First-principles data

According to DFT-r2SCAN, Pt3Pd4V2 (space group C2/m) has a ρλ along the worst axis of 28.1 ×10⁻¹⁶ Ω m².
At the DFT-HSE06 level, MgNiTiO9P2 (space group Pnma) shows a maximum magnitude of the atomic-sphere moment μ(Ni) of 1.73 μ_B.
At the DFT-r2SCAN level, Pr3Zn11 (space group Immm) shows a ρλ along the worst axis of 33.9 ×10⁻¹⁶ Ω m².
According to DFT-r2SCAN, KSb2PO12S2 (space group P-1) has a P 3p electron count per atom (filled states) of 1.1, a centre of gravity of the occupied P 3p states with respect to the top of the valence band of -5.89 eV, a S 3p electron count per atom (filled states) of 1.2, a centre of gravity of the occupied S 3p states with respect to the top of the valence band of -6.29 eV, an O 2p electron count per atom (filled states) of 4.9 and a centre of gravity of the occupied O 2p states with respect to the top of the valence band of -3.28 eV.
According to DFT-r2SCAN, BiSn2Pd8 (space group Immm) has a Pd 4d partial density of states at the Fermi level per eV per Pd atom of 0.26, a Sn 5s partial density of states at the Fermi level per eV per Sn atom of 0.076, a Sn 5p partial density of states at the Fermi level per eV per Sn atom of 0.35, a Bi 6s partial density of states at the Fermi level per eV per Bi atom of 0.068 and a Bi 6p partial density of states at the Fermi level per eV per Bi atom of 0.63.
According to DFT-r2SCAN, La2PdAu3Al4 (space group P-4m2) has an Au 5d electron count per atom (filled states) of 9.5, an E_F-referenced center of mass of the occupied Au 5d partial DOS of -5.49 eV, an Al 3p electron count per atom (filled states) of 2.2 and an E_F-referenced center of mass of the occupied Al 3p partial DOS of -2.91 eV.
At the DFT-r2SCAN level, Ru2LaB2 (space group Fddd) shows a shortest Ru–B distance of 2.10 angstrom and a shortest La–B distance of 2.95 angstrom.
At the r2SCAN+U shifted to the HSE06 gap level, MnKCl3 (space group Pnma) shows a long-wavelength index of refraction of 1.73, an optical permittivity ε_opt of 2.98, a refractive index at 589 nm of 1.75, a birefringence in the long-wavelength limit of 0.003, a birefringence at 589 nm of 0.003 and an Abbe number of 39.